Computed values

compound; space group; system; theory; result
SnSi₇C₈; C2, monoclinic; neutral Si vacancy (site 4 of 4), simulation box of 48 atoms; PBEsol; "net spin magnetic moment per cell 2 μB; maximum atom-resolved spin moment 0.308 μB"
VRh₂Pt(100) surface; Ama2, orthorhombic; 6.5-Å-thick slab; HSE06; workfunction 5.19 eV
Sn₂HfF₈; -; neutral Sn vacancy in a sheet, simulation box of 33 atoms; r2SCAN+D3(BJ); CBM depth below vacuum 2.86 eV
Sr3Lu4O9; R32; -; SevenNet-l3i5 (machine-learned potential); "Voigt–Reuss–Hill shear modulus 56.67 GPa; E_VRH 146.2 GPa; second-order elastic constant C11 208.1 GPa; second-order elastic constant C12 91.44 GPa; second-order elastic constant C13 54.22 GPa; second-order elastic constant C33 229.5 GPa"